Formula & Symmetry & System & Method & Remark & Result & observed \\
\hline
ZrV$_{5}$ & Cmmm, No. 65 & - & DFT-PBEsol & without LO-TO splitting & highest Γ-point phonon frequency 266 cm^-1 & - \\
Nb$_{5}$CN$_{4}$ & R-3m, No. 166 & 20 GPa & DFT-PBEsol & - & V/N 10.1 Å3/atom & - \\
ScV2O6 & C2/m & - & DFT-PBEsol & - & V/N 13.5 Å3/atom & - \\
Pt$_{3}$Al$_{4}$ & R-3m, No. 166 & - & MS-PBEl & - & V/N 15.5 Å3/atom & - \\
Pd3In & Pm-3m & +1.6% uniaxial strain along [111], other dimensions held & PBEsol+DMFT & - & maximum PM-phase persistent d-shell moment 0.032 Bohr magnetons; max. d-shell μ$_{inst}$ 0.672 Bohr magnetons; mass enhancement factor 1.055 & - \\
Sr4TeSe3 & Imma & - & DFT-PBEsol & - & electron band mass 0.36 m_e & - \\
Hf$_{3}$Zr$_{3}$GeSi$_{2}$ & P-62m, No. 189 & - & mBEEF & - & calculated E$_{g}$ 0.00 eV & - \\
Cs2FeSe2 & Ibam & - & r2SCAN+rVV10 & - & total magnetic moment per atom 0.80 μ_B/atom & - \\
N & C2/c, No. 15 & 2 GPa & GLLB-SC & doubtful: the differences between the cells may be largely numerical noise or rounding & electron band mass 2.71 m_e & - \\
Mn$_{3}$Fe$_{2}$IrSi$_{6}$ & C2/m, No. 12 & - & AM05 & doubtful: it includes the strain energy of another functional's geometry & formation energy -0.62 eV/atom & - \\
Hg$_{3}$Mg$_{5}$S$_{7}$Se & P3m1, No. 156 & (0001) in-plane biaxial strain of +1% & DFT (LDA) & - & calculated minimum direct band gap 0.715 eV & - \\
CuSbF$_{6}$ & P-31c, No. 163 & - & r2SCAN+D3(BJ) & - & formation energy -2.21 eV/atom & - \\
MgAsP & C222 & +0.75% shear strain between [001] and [010] & DFT-HSE06 & - & average nearest-neighbor distance ⟨d$_{NN}$⟩ 2.380 Å; shortest bond length from P to its first coordination sphere 2.202 Å; distance from P to its farthest first-shell neighbor 2.613 Å & - \\
ZrV$_{2}$C$_{2}$ & Immm, No. 71 & - & LAK & - & calculated E$_{g}$ 0.00 eV & - \\
W$_{2}$Mo$_{2}$S$_{5}$Te$_{3}$ & P3m1, No. 156 & [11-20] axis strained uniaxially by -2.4% & r2SCAN+D3(BJ) & - & calculated minimum direct band gap 0.789 eV & - \\
ScInPbBr$_{6}$ & P312, No. 149 & - & DFT-r2SCAN & - & formation energy -1.51 eV/atom & - \\
Pd$_{2}$CuIn & P4/mmm, No. 123 & - & PET-OMAD-S (machine-learned potential) & - & V/N 15.0 Å3/atom & - \\
YNiPb & P63/mmc & - & SevenNet-0 (machine-learned potential) & - & lowest zone-centre optic mode frequency (negative when imaginary) -71.98 cm^-1 & - \\
Cd$_{2}$Al$_{3}$GaTe$_{8}$ & C2, No. 5 & constrained to the Mg$_{2}$Al$_{3}$GaTe$_{8}$ lattice & DFT-r2SCAN & - & electron band mass 0.50 m_e & - \\
wurtzite MgO & P63mc & - & DFT-PBEsol & - & calculated minimum direct band gap 3.368 eV & MgO (Fm-3m): band gap = 7.8 eV (direct) \\
Y$_{2}$Cu$_{2}$In & P4/mbm, No. 127 & under uniaxial strain of +2.4% in the [110] direction, other dimensions fixed & DFT-HSE06 & - & density of electronic states g(E) within roughly 0.2 eV on either side of the Fermi level 0.658 states/eV per atom; strain energy 3.972 meV/atom; σ$_{uniaxial}$ (tensile > 0) 2.410 GPa & - \\
C7H4Cl2O & P21 & -1.5% biaxial strain in the (001) plane & HSE06+D3 & - & calculated E$_{g}$ 3.79 eV & - \\
Rb$_{2}$I$_{3}$BrF$_{2}$ & Amm2, No. 38 & ordering with Amm2 symmetry, 0% of pairs unlike & SOGGA & - & calculated E$_{g}$ 0.94 eV & - \\
HfNi$_{5}$As & P4/mmm, No. 123 & - & SevenNet-0 (machine-learned potential) & - & single-crystal elastic constant C44 62.47 GPa; Hill-averaged Poisson ratio 0.377; polycrystalline P-wave velocity 4.993 km/s; polycrystalline shear wave velocity 2.219 km/s; elastic-constant Debye temperature T$_{D}$ 315.8 K & - \\
Ta2Ru3 & C2/m & - & MACE-MPA-0 (machine-learned potential) & - & formation energy -0.16 eV/atom & - \\
Pd$_{2}$AuNiSn$_{4}$ & P-3m1, No. 164 & - & MACE-MPA-0 (machine-learned potential) & - & V/N 20.6 Å3/atom & - \\
double perovskite Sr$_{2}$AlTaO$_{6}$ & - & (110) in-plane biaxial strain of +1.5% & DFT-PBEsol & doubtful & directional harmonic mean hole mass ⟨1/m$_{h}$*⟩⁻¹ 1.146 m_e & - \\
Cd$_{2}$Zn$_{4}$S$_{2}$TeSe$_{3}$ & Cm, No. 8 & under uniaxial strain of +2% in the [001] direction, other dimensions fixed & DFT-r2SCAN & - & electron band mass 0.13 m_e & - \\
CaCoAuSi2 & I-4m2 & - & DFT-HSE06 & - & V/N 17.5 Å3/atom & - \\
Fe$_{6}$Pd$_{5}$Ni & Immm, No. 71 & - & DFT-PBEsol & - & volumetric mass density 10.00 g cm⁻³; average nearest-neighbor distance ⟨d$_{NN}$⟩ 2.586 Å; lattice parameter a 3.714 Å; unit-cell edge length b 7.414 Å; lattice parameter c 11.17 Å; ⟨d⟩ from the Pd site to its 12 NNs 2.634 Å & - \\
In$_{2}$Ga$_{3}$N$_{5}$ & R3m, No. 160 & [11-20] axis strained uniaxially by +0.5% & DFT-PBEsol & - & V/N 13.0 Å3/atom & - \\
K3MnZn2F9 & P63/mmc & - & DFT-r2SCAN & - & maximum local spin moment 4.610 Bohr magnetons & - \\